defect complex V_O + 2 F near the heterointerface of an amorphous HfO2 film on amorphous Al2O3 (0.1 Å into the amorphous Al2O3 from interface 1) was studied in r2SCAN (remark: one site in one model; shallow levels aren't counted; includes a wider rearrangement of the stack; its depth differs with its charge), where its equilibrium charge state for E_F = E_VBM of a-HfO2 equals 2 e and its stable defect charge for the Fermi level at the bottom of the conduction band of amorphous HfO2 equals 0.00 e.